DFT results

Crystal & Case & Method & Remark & Result \\
\hline
freestanding Hf₀.₅Zr₀.₅O₂ membrane with (001) faces and 12 cation layers, derived from the polar oIII polymorph (Pca2_1) & polar axis c, Hf and Zr in alternate planes, with 1 × (F⁻ added on the positive face and O replaced by F on the negative face) per 26 Å² cell & PBEsol on r²SCAN+rVV10 geometries & not checked against measurements & specific surface energy (mean of both faces, relative to the crystal and free HF and H2O at 0 K) 1.03 J/m2; E_form referenced to monoclinic P21/c bulk and free molecular HF and H₂O at 0 K 198.0 meV per cation; E(parent bulk) − E(monoclinic P21/c bulk) 55.8 meV per cation; vacuum level (VL) offset of the +P face with respect to the −P face -0.49 eV \\
a free-standing (100) film of 6 cation layers cut from polar orthorhombic (Pca21) HfO2 & polar axis c, at -3% biaxial strain, bare & HSE06 on r²SCAN+rVV10 geometries & not checked against measurements & specific surface energy (mean of both faces, relative to the equally strained crystal) 1.55 J/m2; energy relative to the unstrained bulk monoclinic (P21/c) phase 549.3 meV per cation; bulk energy change from the unstrained monoclinic (P21/c) phase to the parent crystal at the slab's strain 165.0 meV per cation; absolute vacuum-level difference between the two surfaces 0.00 eV \\